Calculated properties

[r2SCAN+U] FePdF5 (C2/c): density = 4.57 g/cm³, energy above competing phases = 45 meV/atom
[r2SCAN] Cu7MnFe10O24 (C2/m), (010) face: ionization energy = 5.28 eV
[PBEsol] Zr3Co2Ni2Sn3 (I-4m2): bulk modulus = 146 GPa
[HSE06 fit to orders] VO2 (C2/c), transition: Curie: Curie-Weiss temperature by the fit to orders in HSE06 = -5 K; vs measured: VO2 (P42/mnm): Curie-Weiss temperature -629 K (fit above the metal-insulator transition)